Calculations on IrBaO3 (Pnma, No. 62) with r2SCAN yield a magnetic moment of 0.00 μB per atom. When IrBaO3 (9R, C2/m) is measured, the saturation moment per atom is 0.006 μB (single crystal, weak ferromagnetism, approximate, below Tc).